According to LAK on r2SCAN geometries, an O atom (bonded to 2 In, 1 Ga and 1 Zn; 2.46 Å from the defect) at an O vacancy (charge +2; the missing O was bonded to 2 In and 2 Zn; nearest metals In at 2.4 Å, Zn at 2.4 Å, In at 2.4 Å, Zn at 2.5 Å and Zn at 3.2 Å) in a-InGaZnO4 (cooling rate 270 K/ps) (remark: such values missed their lab check; a learned potential made the glass; the sign means little, as η is near 1) has a quadrupole coupling C_Q of ¹⁷O of -1.38 MHz.